formula	symmetry	case	functional	Al Bader charge q (ground state) [e]	change in Al Bader charge relative to the perfect crystal [e]
wurtzite AlN	P63mc	C_N–Hf_Al, charge 0, atom: Al with 3 N at 1.90 to 1.91 Å and 1 C at 1.92 Å, 1.9 Å from the defect	r2SCAN meta-GGA	2.37	-0.03